4H-SiC (P63mc, No. 186), O_{C}-N_{C} complex, hk configuration on the C sublattice, M = 1 μB (q = 0) and 0 μB (q = -1), metastable geometry in the 0 charge state | DD-r2SCAN (remark: one charge is never the lowest (negative U); it has rearranged away from the named sites; one vibration describes it poorly; such values missed their lab check) | electron–phonon coupling strength (Huang–Rhys factor) in charge state 0, from the geometry of charge state -1: 13 | 1D effective phonon energy ħΩ, charge 0, 0/-1 CCD: 45 meV | 1D effective phonon energy ħΩ, charge -1, 0/-1 CCD: 36 meV | free-to-bound emission linewidth at 0 K (hole capture in charge state -1): 0.31 eV
corundum (Al2O3), point defect Pt_{i}, μ_tot(q = -1) = 1 μB, μ_tot(q = -2) = 0 μB, q = -1 in a metastable atomic configuration | DD-r2SCAN (remark: one charge is never the lowest (negative U); one vibration describes it poorly; such values missed their lab check) | electron–phonon coupling strength (Huang–Rhys factor) in charge state -1, from the geometry of charge state -2: 47 | 1D effective phonon energy ħΩ, charge -1, -1/-2 CCD: 35 meV | electron–phonon coupling strength (Huang–Rhys factor) in charge state -2, from the geometry of charge state -1: 54 | 1D effective phonon energy ħΩ, charge -2, -1/-2 CCD: 44 meV | emission bandwidth at 0 K for electron capture by a center of charge -1: 0.63 eV | free-to-bound emission linewidth at 0 K (hole capture in charge state -2): 0.53 eV
alpha-quartz GeO2 (P3121, No. 152), point defect V_{Ge}, μ_tot(q = -1) = 1 μB, μ_tot(q = -2) = 0 μB, q = -1 in a metastable atomic configuration | DD-r2SCAN (remark: one charge is never the lowest (negative U); one vibration describes it poorly; such values missed their lab check) | electron–phonon coupling strength (Huang–Rhys factor) in charge state -1, from the geometry of charge state -2: 99 | 1D effective phonon energy ħΩ, charge -1, -1/-2 CCD: 22 meV | electron–phonon coupling strength (Huang–Rhys factor) in charge state -2, from the geometry of charge state -1: 35 | 1D effective phonon energy ħΩ, charge -2, -1/-2 CCD: 49 meV | emission bandwidth at 0 K for electron capture by a center of charge -1: 0.42 eV
diamond-cubic Ge (Fd-3m, No. 227), P_{Ge}-C_{Ge} complex, total magnetic moment 0 μB for q = +1 and 1 μB for q = 0 | DD-r2SCAN (remark: a lower electronic state was found; the pair isn't bound at some charges; one vibration describes it poorly; such values missed their lab check) | electron–phonon coupling strength (Huang–Rhys factor) in charge state +1, from the geometry of charge state 0: 20 | 1D effective phonon energy ħΩ, charge +1, +1/0 CCD: 33 meV | 1D effective phonon energy ħΩ, charge 0, +1/0 CCD: 15 meV
HfZrO4 (Pc), N on O's site, on the O site with 1 Hf + 2 Zr neighbours at a mean 2.11 Å, net spin 0 μB at charge +3 and 1 μB at charge +2, in a metastable form at charge +2 | HISS (remark: it has rearranged away from the named sites; a lower electronic state was found; one vibration describes it poorly; such values missed their lab check) | electron–phonon coupling strength (Huang–Rhys factor) in charge state +3, from the geometry of charge state +2: 34 | 1D effective phonon energy ħΩ, charge +3, +3/+2 CCD: 79 meV | electron–phonon coupling strength (Huang–Rhys factor) in charge state +2, from the geometry of charge state +3: 100 | 1D effective phonon energy ħΩ, charge +2, +3/+2 CCD: 36 meV
beta-Ga2O3 (C2/m, No. 12), point defect P_{O}, on the O site with 4 Ga neighbours at a mean 2.01 Å, and after taking an electron on the O site with 3 Ga neighbours at a mean 1.87 Å, net spin 0 μB at charge +7 and 1 μB at charge +6 | DD-r2SCAN (remark: it has rearranged away from the named sites; the same atoms are lower as another defect; one charge is never the lowest (negative U); an unsure charge correction; one vibration describes it poorly; from an extrapolated curve; such values missed their lab check) | electron–phonon coupling strength (Huang–Rhys factor) in charge state +6, from the geometry of charge state +7: 89
ZrSiO4 (I41/amd), P on Si's site, net spin 1 μB at charge 0 and 0 μB at charge -1, in a metastable form at charge 0 | DD-r2SCAN (remark: one charge is never the lowest (negative U); it has rearranged away from the named sites; a lower electronic state was found; one vibration describes it poorly; such values missed their lab check) | electron–phonon coupling strength (Huang–Rhys factor) in charge state 0, from the geometry of charge state -1: 39 | 1D effective phonon energy ħΩ, charge 0, 0/-1 CCD: 74 meV | electron–phonon coupling strength (Huang–Rhys factor) in charge state -1, from the geometry of charge state 0: 40 | 1D effective phonon energy ħΩ, charge -1, 0/-1 CCD: 54 meV | free-to-bound emission linewidth at 0 K (hole capture in charge state -1): 0.57 eV
wurtzite AlN (P63mc), Al on N's site, net spin 0 μB at charge +4 and 1 μB at charge +3 | HSE06 (remark: the same atoms are lower as another defect; one charge is never the lowest (negative U); an unsure charge correction; one vibration describes it poorly; such values missed their lab check) | electron–phonon coupling strength (Huang–Rhys factor) in charge state +4, from the geometry of charge state +3: 42 | 1D effective phonon energy ħΩ, charge +4, +4/+3 CCD: 31 meV | electron–phonon coupling strength (Huang–Rhys factor) in charge state +3, from the geometry of charge state +4: 43 | 1D effective phonon energy ħΩ, charge +3, +4/+3 CCD: 23 meV | emission bandwidth at 0 K for electron capture by a center of charge +4: 0.42 eV | free-to-bound emission linewidth at 0 K (hole capture in charge state +3): 0.43 eV
baddeleyite-type HfO2, Lu_{Hf}-In_{Hf} complex, total magnetic moment 0 μB for q = 0 and 1 μB for q = -1 | HISS (remark: one charge is never the lowest (negative U); one vibration describes it poorly; from an extrapolated curve; such values missed their lab check) | electron–phonon coupling strength (Huang–Rhys factor) in charge state 0, from the geometry of charge state -1: 42